* H interstitial in an Ru(0001)-electroded amorphous Al2O3 stack, 3.4 Å from the electrode's outermost atomic layer at interface 1, in the amorphous Al2O3, 10.5×10¹³ cm⁻²: LAK (remark: one site in one model) number of Bader electrons that the electrode gains from the defect 0.52, Bader charge of the H atom 0.58 e